formula; symmetry; case; functional; result
ZnCu₂SiTe₃S; Cm; N-for-S substitution; DD-RSH-CAM; "(0/1-) defect level above the top of the valence band 0.03 eV; (0/1-) defect level below the bottom of the conduction band 1.26 eV"
BaGe₄O₉; P321; (101̄1) surface, top layer a half layer of O, then Ge₂O₃, from the bulk band edges; r2SCAN; ionization potential 7.80 eV